{"formula": "Li₂GaPTe", "sg": "P4/mmm", "xc": "PBEsol", "remark": "doubtful", "density of states within about 0.4 eV of the Fermi level [states/eV per atom]": 0.200}